Computed values

M-phase (P21/c) HfO₂ (011) film with 8 layers of metal ions and vacuum on both sides, H₂O coverage of 4 per 37 Å² on each side; LDA on r2SCAN+rVV10 geometries (remark: not checked against measurements); excess energy over the bulk monoclinic (P21/c) polymorph and free H₂O molecules at 0 K -298.4 meV per cation
interstitial oxygen in amorphous InGaZnO₄, at a site where it rests at charge 0 as a peroxide ion, with O bonded to In at 2.22 Å, and O bonded to Ga at 1.92 Å, Ga at 2.08 Å, In at 2.39 Å, Fermi level at the conduction band minimum, against ½O2; r2SCAN meta-GGA (remark: a learned potential made the glass; not checked against measurements, and a related check on crystals missed; one site in one model); formation energy at charge 0 1.16 eV
wurtzite ZnO (No. 186), point defect V_Zn, charge 0, spin 1, about Cs symmetry, nucleus: O with 3 Zn at 1.89 to 1.90 Å, 3.52 Å from the atom with the most spin; HSE06 hybrid DFT; p-projected spin magnetization within the atom's PAW sphere 0.032 electrons
an O vacancy in a stack of amorphous HfO2 between TiN(001) electrodes with 5.2 more O per nm², 6.1 Å from the electrode's outer plane at interface 1, in the amorphous HfO2, at a site bonded to 3 Hf, 8.6×10¹³ per cm²; r2SCAN meta-GGA (remark: one site in one model); equilibrium defect charge state at the electrode's Fermi level 2 e; number of electrons donated to the metal gate by the defect, Bader partitioning 0.68; nearest Hf-Hf distance spanning the vacancy 3.61 Å
Si(111) covered by 1 ML H (one per top Si atom), etch step (*Si)2Si(OH)2 + HF(g) → (*Si)SiF(OH)2 + *SiH (HF breaking the Si-Si back bond; once the site has reacted with 1 H2O), 1.15 nm² supercell; rev-vdW-DF2//r2SCAN+rVV10 (remark: not checked against measurements); adsorption energy before reaction (negative if bound) -0.50 eV; reaction energy relative to the separated reactants -1.04 eV
4H-SiC(000-1) with bilayer-height steps and H termination away from the reaction site, reaction C2H4(g) → C2H4* (addition to dangling bonds; one C atom bonds to each site) at an atom of a step's edge and a top atom bonded to it (bare Si and bare C), 2.62 nm² supercell; transition-state theory on HSE06-D3(BJ)//r2SCAN+rVV10 (remark: r2SCAN+rVV10 missed its lab check on barriers); lg(r/s⁻¹) per free surface site, gas → TS, 1 Torr, 1100 °C 2.9; lg(r/s⁻¹) per free surface site, gas → TS, 1 Torr, 1350 °C 2.9; lg(r/s⁻¹) per free surface site, gas → TS, 1 Torr, 1600 °C 2.9; log10 of the rate constant in s⁻¹ from the adsorbed state at 1100 °C 11.0
rock salt ZnO with Ca on 50% of the cation sites, stress-free, one quasi-random Zn24Ca24O48 cell; r2SCAN meta-GGA (remark: not checked against measurements); a-axis length 4.563 Å
gas-phase reaction e + AsH₂(OH) → OH⁺ + AsH₂ + 2e; ωB97M-V//ωB97X-D3(BJ) (remark: not checked against measurements); thermodynamic threshold (T = 0 K) 16.22 eV
OH-terminated α-cristobalite SiO₂(101) bearing 4.9 single Si–OH groups per square nanometer, C atom (in C2H6AlO; bonded to 3 H and C) of the adsorbed product of the step O-AlEt2* + H2O → O-AlEt(OH)* + C2H6 (earlier: AlEt3 monomer binds at O-H and loses Et as C2H6), adsorbed at a surface density of 0.61 × 10¹⁴ per cm²; r2SCAN+rVV10 (remark: the product may have lower forms); carbon–hydrogen bond length 1.09 Å; C–C bond length 1.54 Å; vertical position with respect to the top non-H surface atom prior to adsorption 1.8 Å
P(NMe2)3 adsorbed on hydroxylated α-Al2O3(0001), with 15.3 bridging OH per nm², coverage 0.73 per nm², intact; rev-vdW-DF2//r2SCAN+rVV10 (remark: not checked against measurements); adsorption energy (negative if bound) -0.77 eV
near-surface outward diffusion of atomic Cl in the Al-terminated RuAl(100) slab, chlorine at 1.4 atoms per nm², moving from its lowest energy minimum at depths of 2.15 to 4.3 Å to its lowest at depths up to 2.15 Å; BEEF-vdW on rescaled rev-vdW-DF2 geometries (remark: not checked against measurements; the saddle leads to a state with a displaced host atom); energy barrier for the entire pathway, neglecting zero-point vibrational energy 0.69 eV
CH₃OH(ads) → CH₃O(ads) + H(ads) on Ru(0001) at a PhEt precoverage of 1.3 nm⁻², 1.59 nm² cell, PhEt: ethylbenzene; RPBE//rev-vdW-DF2 (remark: the clean surface's cell may differ in width); ΔE_a,app (covered − clean), with gas-phase reference states 0.04 eV
β-Si₃N₄(0001) with 6.0 NH₂/nm² and 6.0 NH/nm², band of the umbrella of SiH3 bonded to N (mixed with the antisymmetric deformation of SiH3 bonded to N; one mode per cell) at the reacting site after the step N-H* + SiH3(NiPr2) → N-SiH3* + HNiPr2, 1.5 nm² surface cell; rev-vdW-DF2 (remark: not checked against measurements; the product may have lower forms); per-cell infrared absorption intensity for light polarized normal to the surface 18 km/mol
amorphous 2:3:1 indium-gallium-zinc oxide, Zn atom (bonded to 4 O; 3.66 Å from the defect) at interstitial H (charge +1; as a hydroxyl; nearest metals Ga at 2.4 Å, Ga at 2.7 Å, In at 2.7 Å, Zn at 2.8 Å and Ga at 2.9 Å); LAK on r2SCAN geometries (remark: such values missed their lab check; a learned potential made the glass); QCC C_Q for Zn-67 15.6 MHz
gaseous Hf(NMe2)3(OMe), name: tris(dimethylamido)(methoxo)hafnium; r2SCAN-D4//ωB97X-D3(BJ) (remark: not checked against measurements); vertical ionization potential 7.01 eV; adiabatic ionisation potential (AIP) 6.64 eV
clean TiN (100) facet, reaction EtSH → SH* + C2H5* (EtSH = ethanethiol), 1.16 nm² surface unit cell, gas-phase pressure of 10 Pa; transition-state theory on r2SCAN+rVV10 (remark: this method missed its lab check on sticking probabilities; a lower path may exist; with estimated vibrations); log10 of the frequency factor for reaction of the adsorbed molecule in s⁻¹ at 250 °C 13.0; log10 of the rate constant from the adsorbed state in s⁻¹ at 250 °C 4.7
amorphous 5:1:3 indium-gallium-zinc oxide, O atom (of those within 4 Å) whose 1s level changes most at an O vacancy (charge 0); r2SCAN with half a core hole (remark: such values missed their lab check; a learned potential made the glass; some sites may ionize in a larger cell; some sites aren't minima in HSE06); site-averaged oxygen K-edge X-ray absorption centroid shift (15 sites, each referenced to the same atom without the defect) -0.13 eV; shift in the centre of gravity of the O K-edge absorption with respect to the same atom in the absence of the defect, minimum across 15 sites -0.54 eV; ΔE_centroid (O K-edge XAS, same atom with defect minus without, max over 15 sites) 0.07 eV; 1σ spread in the O K-edge centroid shift across 15 sites 0.21 eV
reaction P2* → 2 P* on Ru/Si-terminated CsCl-type RuSi(110); harmonic transition-state theory on r2SCAN+rVV10//rev-vdW-DF2 (remark: the same calculation in rev-vdW-DF2 missed its lab check on barriers); log10 of the forward rate coefficient in s⁻¹ at 200 °C 7.1; log10 of the forward rate coefficient in s⁻¹ at 300 °C 8.0; log10 of the forward rate coefficient in s⁻¹ at 400 °C 8.7; common logarithm of the rate constant of the back reaction in s⁻¹ per site, at 300 °C and unit coverages 8.9
the gas-phase reaction GaBr3(NH3) → GaBr3 + NH3; r2SCAN-D4//PBE0-D3(BJ) (remark: this method missed its lab check); bond strength as the dissociation enthalpy at T = 298 K 120.0 kJ mol⁻¹
gaseous RuCl2(CO)3⁻, doublet, anion of: tricarbonyldichlororuthenium; ωB97X-D3(BJ); E_ZPE 0.729 eV
an O vacancy with added 2 F near the interface of amorphous SiO2 on amorphous InGaZnO4, 5.6 Å into the amorphous SiO2 from interface 1; HISS (remark: one site in one model; the defect moves or rebonds away from this site; not checked against measurements); binding energy of 2 F relative to free atoms (positive = bound), in charge state +2 before and after 4.54 eV; total binding energy with respect to 2 isolated F atoms (positive = stable), Fermi level at the a-InGaZnO₄ valence band edge 4.54 eV
2H-MoSe₂, point defect Na_Mo, under the most favourable growth conditions for the dopant, Δμ_Na = -2 eV and Δμ_Mo = -2.23 eV relative to the elemental phases; r2SCAN+rVV10 with HSE06 band edges (remark: not converged with the cell's size; not checked against measurements); formation energy at the VBM for charge state +1 4.31 eV
the reaction SiI3* → SiI2* + I* on Si-terminated TaSi2(10-12); harmonic transition-state theory on rev-vdW-DF2 (remark: this method missed its lab check on barriers); log10 of the forward rate coefficient in s⁻¹ at 200 °C 11.8; log10 of the forward rate coefficient in s⁻¹ at 300 °C 11.9; log10 of the forward rate coefficient in s⁻¹ at 400 °C 12.0
wurtzite AlN, 180° DW, (10-10) wall plane, V_N at the wall, zigzag IDB*, -2% biaxial strain perpendicular to c, q = +1, 92 Å² of wall per defect, moving wall constrained to stay flat; HSE06 on r2SCAN+rVV10 geometries (remark: not checked against measurements); total barrier to moving the same area of domain wall with no defect present 3.769 eV
rutile SnO₂, point defect F_O, direction-averaged, q = +1, n_def = 1e20 cm⁻³, carrier-phonon scattering not included; r2SCAN + T-matrix and Boltzmann transport (remark: this method missed its lab check on dopants that give free carriers); LTC at 300 K with the defect modelled solely by its mass difference ΔM 47.0 W m⁻¹ K⁻¹
Si0.5Ge0.5(100)-(2×1), with one H on each dimer atom, reaction Si-H* + MoO2Cl2 → Si-MoO2Cl* + HCl (ligand exchange on a hydrogen-ended surface), 1.22 nm² cell; RPBE//r2SCAN+rVV10 (remark: not checked against measurements; one random arrangement of the alloy); adsorption energy before reaction (negative if bound) 0.43 eV; reaction energy with both reactants and products at infinite separation 1.05 eV; reaction energy to the adsorbed product state, referenced to the separated reactants, before desorption 1.13 eV; desorption energy of the gaseous product -0.08 eV
CHCCHCHCHO adsorbed on the Mo(110) surface; detailed balance with unit sticking on r2SCAN+rVV10//rev-vdW-DF2 (remark: the same calculation in rev-vdW-DF2 missed its lab check on binding energies); log10 k_des (s⁻¹) at 200 °C -51.8; log10 k_des (s⁻¹) at 300 °C -39.1; log10 k_des (s⁻¹) at 400 °C -30.3
dissociation of adsorbed CH₃C(O)CHCCH₂ into adsorbed CH₃CCHCCH₂ and O on the Al/Sc-terminated Al₃Sc(111) surface; harmonic transition-state theory on RPBE//rev-vdW-DF2; log10 of the forward rate coefficient in s⁻¹ at 200 °C 4.4; log10 of the forward rate coefficient in s⁻¹ at 300 °C 5.7; log10 of the forward rate coefficient in s⁻¹ at 400 °C 6.7; common logarithm of the rate constant of the back reaction in s⁻¹ per site, at 300 °C and unit coverages -4.8; log10 γ at 300 °C, γ = reaction probability per gas-surface collision 0.0
indium gallium oxide (amorphous, 1 In per 2 Ga), O atom (bonded to 1 In and 2 Ga at 1.81 to 2.12 Å), pristine, quenched model 1; LAK on r2SCAN geometries (remark: such values missed their lab check; a learned potential made the glass); NQCC C_Q for ¹⁷O 5.00 MHz
WOF adsorbed on the W(110) surface; rev-vdW-DF2; shortest bond from adsorbate W to surface W 2.59 Å; minimum adsorbate–surface O–W distance 2.01 Å; length of the W–F bond in the adsorbed state 1.89 Å; length of the W–O bond in the adsorbed state 1.84 Å
hydroxylated monoclinic ZrO2(-111), with 4.5 bridging OH per nm², inhibitor layer of butylphosphonic acid (bound by BuPO3H2 + OH* → PC4H10O3* + H2O), 1.33 nm² cell; ωB97M-V//r2SCAN+rVV10 (remark: r2SCAN+rVV10 missed its lab check on layers' densities and losses); areal density at saturation (limit: no sites left, or further molecules bound more than 1.0 eV less strongly than the first) 4.5 molecules per nm²
gaseous As(SiH3)3⁺, doublet, cation of: tris(silyl)arsine; ωB97X-D3(BJ); E_ZPE 2.085 eV